DFT results

orthorhombic ordered Sb2Se1.5S1.5 (Pmc2_1), S(Sb), on the 2b lattice site at 0.5, 0.21, 0.62 by r2SCAN+rVV10 with HSE06 band edges (remark: further charges may be stable) -> (+/-) thermodynamic transition level above the valence band edge 0.70 eV, (+/-) thermodynamic transition level below the conduction band edge 0.80 eV
tetragonal ordered Cd0.5Zn0.5Se (I-42d), Li(Cd) by r2SCAN+rVV10 with HSE06 band edges -> (0/-) thermodynamic transition level above the valence band edge 0.07 eV, (0/-) thermodynamic transition level below the conduction band edge 1.83 eV